First-principles data

With r²SCAN, we obtain for BeCdZn₂S₄ in R3m ((0001) biaxial strain, ε = -3%) an energy relative to the unstrained cell of 16.01 meV/atom and a mean in-plane stress, positive in tension of -4.538 GPa.
With HISS, we obtain for titanium in P6/mmm a density of states within about 0.4 eV of the Fermi level of 0.535 states/eV per atom.
With r²SCAN, we obtain for ordered Sc₀.₇₅In₀.₁₂₅Al₀.₁₂₅N in R3m (remark: without LO-TO splitting) a top optical phonon of 701 cm-1.
With r²SCAN, we obtain for CeTeCl in P4/nmm a volume of 28.0 Å³/atom.